DFT results

one-shot HSE06 on r2SCAN+rVV10 orbitals and geometries predicts that the 6-cation-layer unsupported (101) slab of anatase TiO<sub>2</sub> (space group I41/amd) (p(2×1), clean surfaces, 2 substitutional In at Ti sites with 1 O vacancy per 39 Å² cell, dopants in the middle of the film) (remark: not checked against measurements) has a solution energy (taking up bixbyite In2O3 and giving off rutile TiO2) of 1.356 eV per In.

HSE06 on r2SCAN geometries gives a Zn atom (bonded to 5 O at 2.01 to 2.19 Å) in amorphous InGaZnO_x (In/Ga/Zn molar ratio 2/3/1) (no defects, quench #3) (remark: such values missed their lab check; a learned potential made the glass) a quadrupole coupling C_Q of ⁶⁷Zn of -9.4 MHz.

rev-vdW-DF2//r2SCAN+rVV10 gives the etch step (*Ge)SiH3 + H2O(g) → *GeH + SiH3(OH)(g) (H2O breaking the last Si-Ge back bond) on Ge(111) surface with each topmost Ge atom bonded to one H atom (cell area 1.25 nm²) (remark: r2SCAN+rVV10 missed its lab check on barriers) an activation barrier (from the adsorbed state) of 1.08 eV, a transition-state energy (relative to the separated reactants) of 0.95 eV, a reverse barrier (from the adsorbed products) of 1.43 eV and an overall barrier (largest rise from any state to a later one, desorption included) of 1.08 eV.

ωB97X-D3(BJ) gives the vapor-phase ligand metathesis of Ta(CH<sub>3</sub>)<sub>3</sub>Cl<sub>2</sub> with GeH<sub>4</sub> giving TaH(CH<sub>3</sub>)<sub>2</sub>Cl<sub>2</sub> and GeH<sub>3</sub>CH<sub>3</sub> a Ta-H distance (new bond in the first product) of 1.75 Å, a Ta-H Mayer bond order (new bond in the first product) of 0.98, a Hirshfeld charge on the Ta in the first product of 0.63 e, a Ge-C distance (new bond in the second product) of 1.95 Å, a Ge-C Mayer bond order (new bond in the second product) of 1.06 and a Hirshfeld charge on the Ge in the second product of 0.28 e.

LC-ωPBE-D3(BJ)/SMD//B3LYP-D4 predicts that the aqueous cleavage of the Si-Si bond of SiH(OSiH3)(SiH3)-SiH3 (a cluster model of silicon's native oxide) by acid hydrolysis with H3O⁺ (3 additional explicit water molecules, 1 M etchant, associative pathway, not the lowest path found) (remark: this method missed its lab check; probably too high, as the hydronium must stay beside the bond) has a Gibbs energy barrier at 25 °C (largest rise from the reactants or any minimum reached first) of 187.3 kJ/mol.

DFT-r2SCAN predicts that a Ga dangling bond (backed by two As and one O) with added S near the interface of Al2O3 on cation-terminated In0.5Ga0.5As(001) (0.4 Å into the In0.5Ga0.5As from interface 1, the upper cation-terminated (001) face of In0.5Ga0.5As against Al2O3) (remark: one site in one model; shallow levels aren't counted; a lower structure may be missing; the passivant also bonds to other atoms) has a stable charge with the Fermi level at the VBM of In0.5Ga0.5As of 1 e and a stable charge with the Fermi level at the CBM of In0.5Ga0.5As of -1 e.

harmonic transition-state theory on optB88-vdW//rev-vdW-DF2 predicts that the reaction CH<sub>3</sub>NC* → CH<sub>2</sub>NC* + H* on Ni-terminated δ-Ni<sub>2</sub>Si(100) (axes b < a < c) precovered with 15.3 Si per nm² (supercell area of 1.05 nm²) (remark: the same calculation in rev-vdW-DF2 missed its lab check on clean surfaces' barriers; the barrier may be too high, as the path starts above the reactants' lowest state; the surface itself rearranges) has a log10 of the forward rate constant in s⁻¹ (200 °C) of 3.1, a log10 of the forward rate constant in s⁻¹ (300 °C) of 4.9, a log10 of the forward rate constant in s⁻¹ (400 °C) of 6.1 and a log10 of the backward rate constant in s⁻¹ (300 °C, per site at unit coverages) of 4.6.

rev-vdW-DF2 predicts that the reaction HCl* → Cl* + H* on Ru/Si-terminated CsCl-type RuSi(110) precovered with 3.1 Cl per nm² (0.97 nm² cell) (remark: not checked against measurements; an adsorbed state may be short-lived) has a reaction energy (each species adsorbed separately) of -0.95 eV.